Calculated properties

[r2SCAN meta-GGA] rhombohedral Pd₅Pt₃ in R3̄m, No. 166: density of states N(E) averaged over approximately EF ± 0.4 eV = 1.567 states/eV per atom
[PET-OMat-S (machine-learned potential)] tetragonal ordered CdSn₀.₅Ge₀.₅As₂ in I4̄2m, No. 121, (100) slab, slab thickness = 11.8 Å: surface energy = 0.5 J/m²
[r2SCAN meta-GGA] cubic MoV in Pm3̄m, No. 221, (110) slab, slab thickness = 6.4 Å: density of states N(E) averaged over approximately EF ± 0.2 eV = 1.188 states/eV per atom
[MACE-MPA-0 (machine-learned potential)] tetragonal CoRu₅Ta₂ in P4/mmm, No. 123, neutral Ru monovacancy (VRu) (next to 8 Ru and 4 Ta), 32-atom simulation cell, with respect to the elemental phases: defect formation energy = 2.4 eV
[HSE06 hybrid DFT] Ag2In2Te3Se in Pc: mean interatomic distance between selenium and its 4 nearest neighbouring atoms = 2.656 Å, mean interatomic distance between tellurium and its 4 nearest neighbouring atoms = 2.809 Å
[MACE-MPA-0+D3(BJ) (machine-learned potential)] orthorhombic ordered Hg₀.₂Zn₀.₈Te in Imm2, No. 44, (100) slab, slab thickness = 8.7 Å: surface energy = 0.4 J/m²
[LAK] orthorhombic AlGaZnO₄ in Imma, No. 74: theoretical band gap = 4.1 eV
[SevenNet-l3i5 (machine-learned potential)] monoclinic Gd₂Ge₂O₇ in C2/m, No. 12, N atom occupying an O lattice site (NO) (site 3 of 3), on 1 of 21 sublattice sites: substitution energy = 5.1 eV